Compound	Space group	System	Functional	Formation energy per atom [eV/atom]
InxAl1−xP (x = 0.108)	No. 216	random-alloy phase	r2SCAN+rVV10	-0.68